Simulation summary

ilmenite-type MnNiO3 (R-3) | PW91 (remark: not the ground state) | directional harmonic mean hole mass ⟨1/mh*⟩⁻¹: 1.559 m_0 | largest local spin magnetic moment μ_spin: 2.898 μ_B [experimental value: ordered moment = 2.2 μB (for Mn, neutron diffraction)]
AlInN₂ (No. 160), under 1.5 GPa pressure | PBE0@PBE | theoretical direct band gap: 2.554 eV [experimental value: Al0.5In0.5N (alloy, wurtzite, P63mc): optical gap = 2.56 eV (film, sputtered on sapphire, degenerate n-type 10^20-10^21 cm-3, Burstein-Moss shifted)]
PtTaS₃Se, ultrathin sheet, strained +2% along both in-plane axes | DFT-PBE | electronic DOS in a window of about ±0.2 eV centered on the Fermi energy: 0.639 states/eV per atom
AuHf₂ (No. 139), under biaxial strain of +3% in the (001) plane | DFT-PBE | strain perpendicular to the (001) plane: -3.871 %
Cu₂OSe (No. 115), strained +4.5% in shear between [100] and [001] | DFT-PBE | theoretical energy gap: 0.00 eV
4H-silicon carbide (No. 186), uniaxially strained by +0.8% along [1-100] | DFT-PBEsol (remark: doubtful: the result may have an error that comes from the set-up or the analysis) | me*: 0.35 m_0 [experimental value: unstrained SiC (4H, P63mc): electron mass = 0.4 m_e (per valley with 3 valleys, used for Richardson constant on (0001))]
InAg₂Au (No. 225), under 6 GPa pressure | DFT-PBE | electronic DOS in a window of about ±0.2 eV centered on the Fermi energy: 0.264 states/eV per atom | mean Fermi velocity ⟨vF⟩: 13.45 10⁵ m/s
ZrGeSi₂O₈ (No. 156) | DFT-PBE | theoretical direct band gap: 4.088 eV
In₄BP₃Sb₂ (No. 8) | PBEsol+D3(BJ) | mean atomic volume: 24.6 A^3/atom
InScN₂ (No. 156), under biaxial strain of -0.75% in the (0001) plane | DFT-PBEsol | strain energy: 1.173 meV/atom | avg. in-plane stress (+ = tension): -1.617 GPa
Mg₂Br₃I (No. 156), under 3 GPa pressure | PBE+D3(BJ) | a-axis length: 3.808 angstrom | c-axis length: 12.04 angstrom | density ρ: 4.560 g/cm^3 | nearest-neighbor distance averaged over all atoms: 2.674 angstrom | distance from magnesium to the closest atom in its first coordination shell: 2.644 angstrom | longest Mg bond length in the first coordination shell: 2.814 angstrom
cubic barium titanate (No. 221), under biaxial strain of -0.75% in the (001) plane | DFT-PBEsol | strain energy: 1.794 meV/atom | avg. in-plane stress (+ = tension): -2.758 GPa
SnGeSi₁₀ (No. 8), under biaxial strain of -2.4% in the (010) plane | DFT-PBE | theoretical direct band gap: 0.338 eV
indium (No. 166) | DFT-PBEsol | electronic DOS in a window of about ±0.4 eV centered on the Fermi energy: 0.428 states/eV per atom
InSc₄N₅ (No. 166) | MACE-MPA-0 (machine-learned potential) | lowest optical-branch frequency at the BZ center (negative for an imaginary mode): 88.85 1/cm
Mn2S3O8 (C2/c) | PBE+U | largest local spin magnetic moment μ_spin: 4.650 μ_B